Computed values

compound  symmetry  functional  result
MoW<sub>3</sub>Se<sub>4</sub>S<sub>4</sub>  P-6m2  HSE06  theoretical least direct gap 1.27 eV; theoretical band gap with spin-orbit coupling 0.97 eV; theoretical least direct gap with spin-orbit coupling 0.97 eV
AuLaBaTe<sub>3</sub>  Pnma  r²SCAN+rVV10  theoretical band gap 1.11 eV
Ir<sub>2</sub>MnTi  P4/mmm  r2SCAN  states at the Fermi level 0.31 per eV per atom
Pd<sub>3</sub>Ba<sub>6</sub>O  Cmc2<sub>1</sub>  r2SCAN  mean Bader charge (Ba) 1.11 e; mean Bader charge (Pd) -1.72 e; mean Bader charge (O) -1.48 e